DFT results

crystal; space group; system; theory; remark; result
interstitial Cu in amorphous WO3; -; charge state q = +2, electron chemical potential at midgap, average over the cells' most stable sites; r2SCAN+rVV10 on r2SCAN geometries; "not checked against measurements; a learned potential made the glass; the glass settled further in some cells"; "solution energy (against bulk Cu) -1.62 eV; solution energy (against a free Cu atom) -5.75 eV"
gaseous GaMe2(iBu); -; name: isobutyldimethylgallium; binary-encounter-Bethe (BEB) theory on Hartree-Fock orbitals with an ωB97M-V threshold; not checked against measurements; "electron-impact ionization rate coefficient (Maxwellian electrons, kT = 2 eV) 4.2e-16 m³/s; electron-impact ionization rate coefficient (Maxwellian electrons, kT = 3 eV) 3.5e-15 m³/s; electron-impact ionization rate coefficient (Maxwellian electrons, kT = 5 eV) 2.4e-14 m³/s; electron-impact ionization rate coefficient (Maxwellian electrons, kT = 10 eV) 1.3e-13 m³/s"
amorphous InGaZnO4 (cooled at 3 K/ps); -; "O atom (bonded to 2 In, 1 Ga and 1 Zn; 3.27 Å from the defect) at interstitial H (charge +1; as a hydroxyl; nearest metals Ga at 2.5 Å, Ga at 2.6 Å, In at 2.6 Å, In at 2.7 Å and In at 2.7 Å)"; HSE06 on r2SCAN geometries; "such values missed their lab check; a learned potential made the glass"; quadrupole coupling C_Q of ¹⁷O 2.55 MHz
AlCpI adsorbed on Al-terminated Al3Ta(110); -; -; RPBE//rev-vdW-DF2; the same calculation in rev-vdW-DF2 missed its lab check; formation energy (against Al(s), CH4(g), HI(g) and H2(g)) 5.02 eV
yttrium–osmium neutral-atom pair in isolation; -; lowest-lying state found, unrestricted orbitals; scalar-relativistic r2SCAN; spin-contaminated, so the true ground state's may differ; net number of unpaired spins (0.35 Å apart) 1
amorphous oxide with a metal composition of In:Ga:Zn = 1:3:2; -; "Zn atom (neighbours O at 1.91, 1.93, 1.93 and 2.04 Å; nearest metal Zn at 2.90 Å; 3.13 Å from the defect) at interstitial H (charge 0; as H on metal; nearest metals Zn at 1.8 Å, Ga at 1.9 Å, Ga at 2.8 Å, Ga at 2.8 Å and Zn at 3.1 Å)"; HSE06 on r2SCAN geometries; "a learned potential made the glass; the isotropic part lacks core polarization; this form is never the stable one in HSE06"; "isotropic ⁶⁷Zn hyperfine coupling -11.0 MHz; principal ⁶⁷Zn hyperfine value (smallest in size) -9.2 MHz; principal ⁶⁷Zn hyperfine value (middle in size) -10.2 MHz; principal ⁶⁷Zn hyperfine value (largest in size) -13.5 MHz"
substitutional S on the Mo site at the (112)[1-10] symmetric tilt grain boundary of C11b MoSi2; -; 2.44 solute atoms/nm²; LAK + Landauer transport; "the same calculation in r2SCAN missed its lab check on pure metals' clean boundaries; the functionals differ widely on the added resistance; may not be converged; sensitive to the cell, as the crystal has few channels"; "specific resistance added to the clean boundary's 0 fΩ m²; specific resistance 16.3 fΩ m²; mean electron reflection probability 65.5 %; Landauer conductance per area 0.04011 ×10¹⁵ S/m²"
thermal ALD of Mo on Mo(110) from MoHCp(CO)3, then HI, then H2; -; doses: 10 Pa for 2 s then 100 Pa for 10 s then 100 Pa for 10 s, with 5 s purges; a mean-field microkinetic model on RPBE//rev-vdW-DF2 (worse than guessing on published processes); "this model missed its lab check; the model has no sink for the precursor's carbon, so any that stays limits growth; no growth of Mo, with solid C favoured; that may be false, as this functional puts deposition too far uphill; not yet steady"; net Mo growth per cycle (100 °C) 0.075 atoms/nm²
4H-SiC; P6_3mc, no. 186; Fe atom occupying a Si lattice site, 4H polytype, charge +2, spin 1, on the hexagonal site of Si, about C3v symmetry, nucleus: C with 4 Si at 1.88 to 1.90 Å, 4.74 Å from the atom with the most spin, mean of 6 alike; HSE06; may be spin-contaminated; "principal ¹³C hyperfine value (smallest in size) 0.85 MHz; principal ¹³C hyperfine value (middle in size) 1.03 MHz; principal ¹³C hyperfine value (largest in size) -1.96 MHz; core-polarization part of the isotropic ¹³C hyperfine coupling 1.59 MHz"
O vacancy near the amorphous-Al2O3/bixbyite-In2O3(001) interface; -; layer: amorphous Al2O3, distance from interface 1: 1.9 Å, bonded atoms: 3 Al; HSE06; one site in one model; "net spin moment (charge state +2) 0.00 μB; shortest distance across the vacancy, Al-Al (charge state +2) 3.90 Å"
Sr2Pd2Al; Fdd2; r2SCAN structure, axes c < a < b; HSE06; -; "product ρλ of resistivity and mean free path (constant mean free path, along a) 39.5 ×10⁻¹⁶ Ω m²; product ρλ of resistivity and mean free path (constant mean free path, along b) 22.3 ×10⁻¹⁶ Ω m²; product ρλ of resistivity and mean free path (constant mean free path, along c) 42.1 ×10⁻¹⁶ Ω m²; product ρλ of resistivity and mean free path (constant mean free path, from the conductivity's mean over directions) 32.0 ×10⁻¹⁶ Ω m²"
clean (0001) facet of Ru; -; "reaction Ru(tmm)(CO)3 → C7H5O3Ru* + H* (by C-H scission; Ru(tmm)(CO)3 = tricarbonyl(trimethylenemethane)ruthenium) at a full inhibitor layer of butanal (bound by butanal → C4H7O* + ½ H2; 3.8 per nm²), less one molecule per cell,, 1.57 nm² supercell, gas pressure 10 Pa"; transition-state theory on rev-vdW-DF2//r2SCAN+rVV10; "not checked against measurements; an unconfirmed saddle; assumes that the H is carried off; the inhibitors move aside, over an unknown barrier; with estimated vibrations"; "log10 of the net rate per site in s⁻¹, ignoring competing reactions (150 °C) -0.9; log10 of the net rate per site in s⁻¹, ignoring competing reactions (250 °C) -1.0; log10 of the net rate per site in s⁻¹, ignoring competing reactions (350 °C) -1.0"
H_O (one H on an O site) in amorphous In-Ga-Zn oxide with In:Ga:Zn = 5:1:3; -; mean across sites; HSE06 + transition-state theory with r2SCAN prefactors; "a learned potential made the glass; not checked against measurements; in r2SCAN it would probably ionise first at some sites"; "log10 of the lowest-barrier hop's rate per second (charge +1, H moves among the metals, at 100 °C) -10.9; log10 of the lowest-barrier hop's rate per second (charge +1, H moves among the metals, at 250 °C) -3.9; log10 of the lowest-barrier hop's rate per second (charge +1, H moves among the metals, at 400 °C) -0.1"
wurtzite Al0.75Sc0.25N with Si on 6.25% of the cation sites and compensating vacancies on 2.08% of the cation sites; -; (0001) film at 0% biaxial strain, one quasi-random Al32Sc12Si3N48 cell; LDA; the same calculation in r2SCAN+rVV10 missed its lab check; electromechanical coupling kt² 19.4 %
Ta(CH3)3Cl2* → Ta(CH2)(CH3)2Cl2* + H* on the Si-terminated TaSi2(10-12) surface; -; -; rev-vdW-DF2; the barrier may be too low, as DFT didn't follow the whole path; "C-H distance in the transition state (breaking bond) 1.70 Å; magnitude of the transition state's imaginary frequency (rigid slab) 664 cm-1; net Bader charge on the adsorbate in the transition state -1.45 e; zero-point correction to the forward barrier -0.15 eV"
antipolar orthorhombic (Pbca) ZrO2 with Y on 6.25% of the cation sites, Ge on 3.12% of the cation sites and compensating vacancies on 1.56% of the O sites; -; stress-free, one quasi-random Zr29Y2GeO63 cell; r²SCAN; not checked against measurements; "shortest edge of the pseudocubic cell 5.067 Å; middle edge of the pseudocubic cell 5.097 Å; longest edge of the pseudocubic cell 5.273 Å"
CH3CH2CH adsorbed on Pt(111); -; -; rev-vdW-DF2; this method missed its lab check; formation energy (against CH4(g) and H2(g)) 1.65 eV
gaseous AsEt⁺; -; doublet, cation of: ethylarsenic; ωB97X-D3(BJ); -; "zero-point energy 1.720 eV; lowest harmonic wavenumber 159 cm-1; highest harmonic wavenumber 3174 cm-1"
gas-phase ion-pair formation e⁻ + GeH3Me → GeH2Me⁺ + H⁻ + e⁻; -; -; B2GP-PLYP-D3(BJ)//ωB97X-D3(BJ); not checked against measurements; thermochemical threshold energy at 0 K 10.27 eV
a-SiO2 with an OH site density of 4.1 sites/nm²; -; "(benzene)(1,3-cyclohexadiene)ruthenium adsorbed on a full inhibitor layer of bis(dimethylamino)dimethylsilane (bound by SiMe2(NMe2)2 + H* → SiC4H12N* + C2H7N; 2.1 per nm²), 1.45 nm² supercell, gas pressure 10 Pa"; transition-state theory on ωB97M-V//r2SCAN+rVV10; "not checked against measurements; one patch of a glass that a learned potential made; the slab has a lower form; with estimated vibrations"; log10 of the equilibrium fractional coverage by the intact molecule, ignoring reactions (250 °C) -5.8
ruthenium–antimony neutral-atom pair in isolation; -; lowest-energy electronic solution found, vs. two non-interacting atoms; scalar-relativistic MP2; "not checked against measurements; far from CCSD(T), as second order isn't enough"; interaction energy (2.2 Å apart) -3.279 eV
HF on O-precovered Ir(111) (quarter monolayer, fcc hollows, 2×2 periodicity); -; coverage 0.98 per nm², reacted: split into F (on Ir) and H (on O), 1 F-H bond opened; rev-vdW-DF2; "not checked against measurements; other products may be lower"; reactive adsorption energy from the gas (negative if exothermic) -0.38 eV
monoclinic (P21/c) Hf0.5Zr0.5O2 with Ce on 6.25% of the cation sites; -; clamped to the polar phase's (001) plane at 0% biaxial strain, in its own lowest orientation, one quasi-random Hf15Zr15Ce2O64 cell; LDA; not checked against measurements; "shortest edge of the pseudocubic cell 5.025 Å; middle edge of the pseudocubic cell 5.215 Å; longest edge of the pseudocubic cell 5.246 Å"
gas-phase dissociative ionization e⁻ + HfCpF3 → HfCpF2 + F⁺ + 2 e⁻; -; -; PBE0-D3(BJ)//ωB97X-D3(BJ); not checked against measurements; thermochemical threshold energy at 0 K 24.00 eV